Computed values

Q: What does r2SCAN give for the point defect He_{i} in FeCo10B3 (Fm-3m, No. 225)?
A: The binding energy of one added He atom is -1.93 eV, the volume that one added He atom takes up is 3.2 Å³ and the change of the cell's net moment with one He atom added is -0.43 μB.

Task: estimate the r2SCAN result for SrHf(BO3)2 (R-3, No. 148).
Answer: static permittivity that screens a point charge 10.8